First-principles data

| crystal | space group | system | method | tensile surface stress averaged over directions [N/m] |
|---|---|---|---|---|
| NbSe5 | Cmcm | (021)-oriented surface, half a plane of Se termination above half a plane of Se and Se | r2SCAN+rVV10 | 0.2 |